Simulation summary

r²SCAN gives SrPd5Ga2 (Immm) a cell volume per atom of 17.9 Å^3/atom.